Formula & Space group & Functional & Mean electron effective mass [electron masses] \\
\hline
Cs2Pb(CO3)2 & R-3m & DFT (r2SCAN) & 0.75 \\
BaMnSn2F8 (barium manganese tin fluoride) & P-1 & r2SCAN+U+rVV10 & 1.00 \\
SrYF5 (strontium yttrium fluoride) & P4/mmm & DFT (r2SCAN) & 1.30 \\
K2(N3)Cl & P4/mbm & DFT (r2SCAN) & 0.88 \\
Cs2CrCl5 (cesium chromium chloride) & P4/mmm & r2SCAN+U+rVV10 & 1.00 \\
CuAsS2 & R-3 & DFT (r2SCAN) & 1.70 \\
ordered Ba0.75Sr0.25O & Cmmm & DFT (r2SCAN) & 0.56 \\
CsGaSe3 (cesium gallium selenide) & P21/c & r2SCAN+rVV10 & 1.00 \\
LiNbIrAl intermetallic & F-43m & DFT (r2SCAN) & 0.30 \\
BiMnFeAmO6 & P21 & r2SCAN+U & 1.50 \\
Na2AuSb (sodium gold antimonide) & Cmcm & r2SCAN+rVV10 & 0.23 \\
Na4H3Cl & R-3m & DFT (r2SCAN) & 0.56 \\